First-principles data

Ta8Rh2GaSn (P422, #89) by PET-OMAD-S (machine-learned potential) => bulk modulus 199 GPa
LaFe2Si (R-3m, #166) by PBEsol => bulk modulus 112 GPa